Computed values

Within DFT (PBEsol), the Ir7 Rh2 (11-20) surface [P-31m] (7.0 Å slab) is found to have a surface energy σ of 3.2 J/m2. The (11-20) surface of NaRhSe2 [R-3m] (5.7 Å film) was studied in TM (remark: doubtful: it includes the strain energy of another functional's geometry), where its surface energy σ equals 1.0 J/m2. the Pt1 Si1 Y2 (010) surface [Amm2] (7.9 Å slab) was studied in DFT (PBEsol), where its surface energy σ equals 1.4 J/m2. The (11-20) surface of InAlSbAs [P3m1] (4.3 Å film) was studied in HISS (remark: doubtful: it includes the strain energy of another functional's geometry), where its surface energy σ equals 0.5 J/m2. the Ni1 Pd2 Sn4 (10-11) surface [R-3m] (3.6 Å slab) was studied in HSE06 hybrid DFT (remark: doubtful: it includes the strain energy of another functional's geometry), where its surface energy σ equals 0.8 J/m2. the Ac1 Cl1 S1 (110) surface [F-43m] (17.2 Å slab) was studied in PET-OMat-S (machine-learned potential), where its surface energy σ equals 0.4 J/m2. Within HSE06 hybrid DFT, the Ga1 N1 Zr3 (110) surface [Cmcm] (6.4 Å slab) (remark: doubtful: it includes the strain energy of another functional's geometry) is found to have a surface energy σ of 2.2 J/m2. the tetragonal YOCl (100) surface [P4/nmm] (5.8 Å slab) was studied in MACE-MPA-0 (machine-learned potential), where its surface energy σ equals 0.8 J/m2.